r2SCAN+SOC run on aluminum trifluoride in No. 221, n-type carriers finished: Seebeck coefficient at 300 K and a carrier concentration of 1e+18 cm⁻³ = -421 μV K⁻¹, Seebeck coefficient at 300 K and a carrier concentration of 1e+19 cm⁻³ = -229 μV K⁻¹, Seebeck coefficient at 300 K and a carrier concentration of 1e+20 cm⁻³ = -77 μV K⁻¹
HSE06+SOC run on SnGe(PO₄)₂ in No. 12, n-type carriers finished: Seebeck coefficient at 600 K and a carrier concentration of 1e+18 cm⁻³ = -669 μV K⁻¹, Seebeck coefficient at 600 K and a carrier concentration of 1e+19 cm⁻³ = -473 μV K⁻¹, Seebeck coefficient at 600 K and a carrier concentration of 1e+20 cm⁻³ = -292 μV K⁻¹, Seebeck coefficient at 600 K and a carrier concentration of 1e+21 cm⁻³ = -144 μV K⁻¹
r2SCAN+rVV10 run on Ag₃InGa₂Se₆ in No. 82 finished: centroid of the Ag-projected phonon DOS = 74 cm^-1, centroid of the In-projected phonon DOS = 123 cm^-1, centroid of the Ga-projected phonon DOS = 174 cm^-1, centroid of the Se-projected phonon DOS = 153 cm^-1
r2SCAN+rVV10 run on Cd₄Te₃Se in No. 160 finished: ω_max = 192 cm^-1, highest LO phonon frequency at Γ = 192 cm^-1, average phonon frequency ⟨ω⟩ = 106 cm^-1, Debye temperature ΘD based on the mean phonon frequency ⟨ω⟩ = 203 K, largest frequency gap in the phonon band structure = 0 cm^-1, zero-point energy = 19.6 meV/atom
r2SCAN+rVV10 run on In₂SbAs in No. 115 (remark: may be too low, without LO-TO splitting) finished: ω_max = 212 cm^-1
r2SCAN+rVV10 run on Tl₂MnGeTe₄ in No. 121 finished: average on-site force constant of Tl = 21 N/m, average on-site force constant of Mn = 78 N/m, average on-site force constant of Ge = 151 N/m, average on-site force constant of Te = 80 N/m
r2SCAN+rVV10 run on scandium triiodide in No. 148, at 600 K finished: frequency at 50% cumulative lattice thermal conductivity = 28 cm^-1, frequency at 90% cumulative lattice thermal conductivity = 75 cm^-1
DFT (r2SCAN) run on Y₃SbO₃ in No. 12, at 300 K finished: median vg (heat carriers, lowest-κ direction) = 1.6 km s⁻¹, median lifetime of heat-carrying phonons along the direction of lowest thermal conductivity = 7.7 ps